Simulation summary

* fluorite CaF2, Ni_i, at the global minimum of its migration energy profile: PBEsol (remark: not checked against measurements) lowest eigenvalue of the elastic dipole tensor in charge state 0 (positive for lattice expansion) 7.2 eV, intermediate eigenvalue of the elastic dipole tensor in charge state 0 (positive for lattice expansion) 13.0 eV, highest principal component of the elastic dipole tensor, P_max (charge state 0, positive for expansion of the host) 16.8 eV
* cubic GaAs, Au_i, defect charge of +1: PBEsol gold–arsenic distance for the 3 closest arsenic neighbors 2.55 Å, gold–gallium distance for the 3 closest gallium neighbors 2.55 Å
* fluorinated wurtzite ZnO(10-10) (F coverage 11.9 nm⁻²), F atom (in F5Mo; bonded to Mo, and to Zn of the surface; F-Mo 2.09 Å, F-surface Zn 1.91 Å) of reacted MoF6 (split into F5MoO (with O from the slab, on Zn) and F (on Zn)), coverage 0.75 × 10¹⁴ cm⁻²: PBEsol ΔSCF on r2SCAN+rVV10 geometries (remark: not checked against measurements; the surface is metastable, as it has a lower form; other products may be lower) F 1s XPS chemical shift referenced to the F atom bonded to Mo in the free MoF6 molecule -1.84 eV
* CHCHCCHC* → CHCHCCC* + H* on Al/Cu-terminated η2-CuAl(001) (axes b < c < a): RPBE//rev-vdW-DF2 (remark: not checked against measurements) reaction energy for separately adsorbed reactants and products 0.33 eV
* amorphous InGaZnO4 of low density (5.24 g/cm³), O atom (bonded to 1 In, 1 Ga and 1 Zn; to 1 In, 1 Ga and 2 Zn without the defect; 3.38 Å from the defect) at interstitial H (charge +1; as a hydroxyl; nearest metals Zn at 2.4 Å, Zn at 2.4 Å, Zn at 2.7 Å, In at 2.8 Å and Ga at 2.9 Å): LAK on r2SCAN geometries (remark: such values missed their lab check; a learned potential made the glass; includes a lasting rearrangement of the glass; the sign means little, as η is near 1) ¹⁷O quadrupole coupling constant (C_Q) 4.24 MHz
* pristine (110) facet of Cu, ordered monolayer of the phosphonic acid C8H19O3P (R-PO(OH)2 → RPO3H* + ½ H2, R = octyl), grafting density 3.72 molecules/nm², 1 per simulation cell: rev-vdW-DF2 (remark: this kind of calculation missed its lab check) monolayer thickness (top atom of the uncoated surface to top atom of the molecules, excluding H) 9.5 Å
* α-Al2O3 (R-3c, #167), Cl_O–Zr_Al complex, charge 0, spin 1, about C1 symmetry, nucleus: Cl with 3 Al at 2.11 to 2.26 Å and 1 Zr at 2.35 Å, part of the defect, 2.35 Å from the atom with the most spin: DD-PBE0 on HSE06 geometries (remark: the ground state is unsure; the isotropic part lacks core polarization) a_iso(³⁵Cl) -5.53 MHz, anisotropic HFCC b for ³⁵Cl (A∥ = a_iso + 2b) 1.44 MHz
* m-HfO2, S_O–Ta_Hf complex, charge 0, spin 1/2, on the O site with 3 Hf at a mean 2.08 Å, about C1 symmetry, nucleus: S with 1 Ta at 2.32 Å, 2 Hf at 2.38 to 2.53 Å and 1 O at 2.66 Å, part of the defect, 2.32 Å from the atom with the most spin: PBEsol on HSE06 geometries (remark: the sign means little, as η is near 1) ³³S nuclear quadrupole coupling constant -7.01 MHz
* amorphous indium gallium zinc oxide with an atomic ratio of In:Ga:Zn = 5:1:3, In atom (bonded to 6 O; 3.67 Å from the defect) at an O vacancy (charge 0; the missing O was bonded to 1 In, 1 Ga and 1 Zn; nearest metals Ga at 1.4 Å, Zn at 1.6 Å, In at 2.1 Å, Zn at 3.3 Å and Zn at 3.4 Å): HSE06 on r2SCAN geometries (remark: such values missed their lab check, which had only other elements; a learned potential made the glass) ¹¹⁵In C_Q -142 MHz
* cubic InP (F-43m, #216), Pt_In, spin state with total moment 2 μB for defect charge +1 and 3 μB for defect charge 0: HSE06 + one-dimensional multiphonon theory (remark: the spin is unsure; from an extrapolated curve; such values missed their lab check badly, and real capture can be far faster) hole-capture cross section of the 0 charge state at 300 K, direct multiphonon process 9.8e-15 cm², hole-capture cross section of the 0 charge state at 150 K, direct multiphonon process 5.4e-15 cm², hole-capture cross section of the 0 charge state at 450 K, direct multiphonon process 1.3e-14 cm², hole trapping coefficient at 300 K via direct multiphonon emission, trap charge state 0 prior to capture 1.4e-07 cm³/s, apparent activation energy E_σ for hole capture at charge 0, from the cross-section near 300 K 0.02 eV
* O vacancy near the Al2O3/4H-SiC(0001) interface, 3.4 Å into the amorphous Al2O3 from interface 1, the Si face, (0001), of 4H-SiC against Al2O3, total charge +1, reaction: H in the O vacancy → the vacancy + H on a nearby anion: HISS + transition-state theory with a kT/h prefactor (remark: one path at one site in one model; may include a change elsewhere in the stack; more than one step, with one saddle converged; the products have a lower arrangement; not checked against measurements) log10(k_reverse [s⁻¹]) at 125 °C, incl. ZPE -3.5, log10(k_reverse [s⁻¹]) at 400 °C, incl. ZPE 3.5
* layered hexagonal (held flat) AlN with Ca on 8.33% of the cation sites and Zr on 8.33% of the cation sites, clamped to the wurtzite phase's (0001) plane at +3% biaxial strain, one quasi-random Al40Ca4Zr4N48 cell: r2SCAN+rVV10 Q_Bader(Al), mean 2.51 e, Q_Bader(Ca), mean 1.37 e, Q_Bader(Zr), mean 2.31 e, Q_Bader(N), mean -2.40 e
* hexagonal GaN, B_Ga–N_i complex, charge 0, Cs symmetry, local vibrational mode: the 8th highest of 10, in a phonon gap: r²SCAN (remark: its lab check passed, but had no case like this) isotopic shift in harmonic frequency on replacing the defect's ¹⁴N with ¹⁵N -0.5 cm⁻¹, harmonic vibrational frequency shift on substituting ¹⁰B for the defect's ¹¹B 2.7 cm⁻¹, harmonic mode shift Δν on ¹⁵N labelling of one ¹⁴N site 1.36 Å away from the defect N -7.1 cm⁻¹
* hydroxylated anatase TiO2(001), OH_t density = 4.7 nm⁻² (t = terminal), reaction OH* + MeOH → OMe* + H2O (surface group's replacement), periodic surface cell, 1.28 nm²: r2SCAN+rVV10 TS distance between the H and O atoms that become bonded 1.25 Å, TS distance between the Ti and O atoms that become bonded 1.95 Å, TS bond length of the O–H bond that is cleaved 1.16 Å, TS bond length of the Ti–O bond that is cleaved 2.46 Å, lower bound on the imaginary frequency of the transition state 715 cm⁻¹
* Ti3AlC(001)/a-HfO2/Ti3AlC(001) stack, O atom (bonded to 3 Hf at 1.99 to 2.04 Å; 2.5 Å from the defect's centre; 4.7 Å into the amorphous HfO2 from the electrode's outer plane) at an O vacancy (3.8 Å into the amorphous HfO2 from the electrode's outer plane) in a stack: r2SCAN ΔSCF (remark: atoms' shifts narrowly missed their lab check; one small model of the interface; the stack's own moments are left out; the shift's zero is unsure by a few tenths of an eV) ΔE_B(O 1s) relative to the mean E_B 3 to 5.5 Å from the metal in amorphous HfO2 without the defect -0.23 eV
* wurtzite AlN (P63mc, #186), Ge_Al–Sc_Al complex, minimum-energy configuration at every charge state: DD-r2SCAN (remark: not checked against measurements) lowest eigenvalue of the elastic dipole tensor in charge state -1, with the Fermi level at the VBM (positive for lattice expansion) 11.4 eV, middle eigenvalue of the elastic dipole tensor, charge state -1, E_F at the valence band maximum (positive for lattice expansion) 23.2 eV, most positive principal value of the elastic dipole tensor for charge state -1, Fermi level pinned at the VBM (positive for an expansive defect) 26.2 eV